In-Ga-Zn oxide (amorphous, 2:3:1 metal atomic ratio), In atom (bonded to 5 O; to 6 O without the defect; 2.50 Å from the defect) at an O vacancy with one H 3.0 Å away (charge -1; as H on metal; the missing O was bonded to 2 Ga and 1 Zn; the metals nearest to the vacant site are Zn at 1.8 Å, In at 2.0 Å, In at 2.5 Å, Ga at 3.3 Å and Ga at 3.5 Å) by r2SCAN meta-GGA (remark: not checked against measurements; a learned potential made the glass; metals trap two of the electrons, and in HSE06 such forms are almost never as stable as charge +1; includes a lasting rearrangement of the glass; without the cell's charged background, about 0.2 eV higher per unit of positive charge; with the core hole its sign may differ) => initial-state contribution to the In 1s binding energy shift from the average over In atoms in the defect-free film 0.22 eV, ΔEB(In 1s, initial state) with respect to the same site in the defect-free cell 0.38 eV
In-Zn-O in the amorphous phase (In:Zn at. ratio 5:1), In atom (bonded to 5 O; 3.91 Å from the defect) at an O vacancy holding one H (charge -1; as H on metal; the missing O was bonded to 3 In; nearest metals In at 1.7 Å, In at 1.9 Å, In at 2.3 Å, Zn at 3.0 Å and In at 3.8 Å) by r2SCAN meta-GGA (remark: not checked against measurements; a learned potential made the glass; it may ionize in a larger cell; metals trap two of the electrons, and in HSE06 such forms are almost never as stable as charge +1; without the cell's charged background, about 0.2 eV higher per unit of positive charge; with the core hole its sign may differ) => initial-state contribution to the In 1s binding energy shift from the average over In atoms in the defect-free film -0.06 eV, ΔEB(In 1s, initial state) with respect to the same site in the defect-free cell 0.04 eV
In-Ga-Zn oxide (amorphous, 3:2:1 metal atomic ratio), In atom (with a share of the trapped electrons; neighbours O at 2.25, 2.30, 2.31, 2.34 and 2.44 Å; nearest metal In at 3.09 Å; 3.0 Å from the defect) at interstitial H (charge -1; as a hydroxyl; nearest metals Ga at 2.5 Å, In at 2.7 Å, In at 2.9 Å, In at 2.9 Å and In at 3.0 Å) by r2SCAN meta-GGA (remark: not checked against measurements; a learned potential made the glass; it may ionize in a larger cell; metals trap two of the electrons, and in HSE06 such forms are almost never as stable as charge +1; includes a lasting rearrangement of the glass; without the cell's charged background, about 0.2 eV higher per unit of positive charge; with the core hole its sign may differ) => initial-state contribution to the In 1s binding energy shift from the average over In atoms in the defect-free film 0.54 eV, ΔEB(In 1s, initial state) with respect to the same site in the defect-free cell -0.05 eV